{"compound": "abstraction reaction O + Rh(Me-amd)(CO)₂ → OH + Rh(CH₃NC(CH₂)NCH₃)(CO)₂ (gas phase)", "system": "Me-amd: N,N'-dimethylacetamidinate", "method": "transition-state theory with Eckart tunneling on PBE0-D3(BJ)//ωB97X-D3(BJ)", "remark": "not checked against measurements; overstated, as the saddle lies below the reactants", "log10 of the rate constant in cm³ molecule⁻¹ s⁻¹ (100 °C, high-pressure limit)": -9.9, "log10 of the rate constant in cm³ molecule⁻¹ s⁻¹ (200 °C, high-pressure limit)": -10.6, "log10 of the rate constant in cm³ molecule⁻¹ s⁻¹ (300 °C, high-pressure limit)": -11.0, "log10 of the rate constant in cm³ molecule⁻¹ s⁻¹ (400 °C, high-pressure limit)": -11.3}
{"compound": "interstitial H near the interface of Al2O3 on cation-terminated In0.5Ga0.5As(001)", "system": "0.6 Å into the amorphous Al2O3 from interface 1, the upper cation-terminated (001) face of In0.5Ga0.5As against Al2O3, bonded to 1 O at charge +1, bonded to 1 O at charge -1", "method": "HSE06", "remark": "one site in one model; the H stays a proton, with its electrons on the stack's own atoms", "net spin moment (charge state -1) [μB]": 0.00, "length of the H atom's shortest bond, to O (charge state -1) [Å]": 0.997, "intrinsic atomic orbital (IAO) charge of the H atom (charge state -1) [e]": 0.38}
{"compound": "reaction Al(Me-amd)(C2H5)* → Al(Me-amd)* + C2H5* on Al/Cu-terminated η2-CuAl(001) (axes b < c < a)", "system": "Me-amd: N,N'-dimethylacetamidinate", "method": "optB88-vdW//rev-vdW-DF2", "remark": "this method puts whole depositions too far uphill", "reaction energy (each species adsorbed separately) [eV]": 0.63}
{"compound": "TiSi₂ (titanium disilicide)", "space_group": "Cmcm", "system": "silver diffusing by the vacancy mechanism, on Ti's site, paired with a vacancy of Ti, axes a < c < b", "method": "RPBE on r2SCAN geometries", "remark": "the same calculation in r2SCAN missed its lab check; an upper bound", "activation energy of diffusion at a fixed vacancy concentration [eV]": 3.74}